DFT results

O vacancy close to the Si(001)/SiO₂ interface, 1.3 Å into the amorphous SiO2 from interface 1, total charge +1, reaction: Si-H-Si → Si-Si + H on a nearby anion
functional: DFT-r2SCAN
remark: one path at one site in one model; not checked against measurements
forward barrier height: 2.28 eV

near-interface dangling-bond defect on a Si atom bonded to three O atoms, in SiO₂ on the polar (0001)/(000-1) surfaces of 4H-SiC, 4.6 Å into the amorphous SiO2 from interface 1, the Si face, (0001), of 4H-SiC against SiO2, total charge 0, reaction: Si• + HCl → Si-Cl + H
functional: DFT-HSE06
remark: one path at one site in one model; a higher saddle may be missing; not checked against measurements
forward barrier height: 0.42 eV
reverse barrier: 0.62 eV